Compound & Symmetry & System & Theory & Bulk modulus B [GPa] \\
\hline
V5S4 & I4/m & - & r²SCAN & 136 \\
ordered Ge0.125Si0.875 & I-42m & - & GGA-PBE & 85 \\
NbMnP & Pnma & - & r²SCAN & 183 \\
Cu2CoO3 & Pmmn & - & r²SCAN+U & 114 \\
BeSiAsP & Cc & - & r²SCAN & 92 \\
Ba2AlSbO6 & Fm-3m & - & GGA-PBE & 145 \\
Tm3Sc4S8 & R-3m & - & GGA-PBE & 86 \\
AlCr2VO6 & R3 & - & r²SCAN+U & 236 \\
EuRh3B & Pm-3m & - & GGA-PBE & 162 \\
NaWF7 & Cm & - & r²SCAN & 12 \\
Li2(N3)Cl & P-4m2 & - & GGA-PBE & 24 \\
BaMg2V2O8 & R-3 & - & r²SCAN+rVV10 & 81 \\
Suzuki-type Na6CdCl8 & - & - & r²SCAN & 23 \\
PaAl3 & R-3m & - & r²SCAN & 101 \\
Li2Cd2Se3 & P42/nmc & - & r²SCAN & 43 \\
BaHgPb & P63/mmc & - & r²SCAN+rVV10 & 34 \\
L12 Pd3Sn & Pm-3m & - & r²SCAN & 167 \\
Cs2AgBiF6 & Fm-3m & - & r²SCAN & 43 \\
Na2PdP & P63/mmc & - & r²SCAN & 35 \\
Cr2MnC2 & Pnma & - & GGA-PBE & 332 \\
KFeP & P4/nmm & treated as non-magnetic & r²SCAN & 20 \\
ζ′-Au5Sn & - & - & r²SCAN & 130 \\
FeCrO2(OH)2 & P21/c & - & r²SCAN+rVV10 & 190 \\
RbTlSe & C2/m & - & r²SCAN+rVV10 & 20 \\